Computed values

Crystal & Space group & Functional & Density of states within about 0.4 eV of the Fermi level [states/eV per atom] \\
\hline
hexagonal NbWIr6 & P-6m2, no. 187 & r2SCAN+rVV10 & 0.444 \\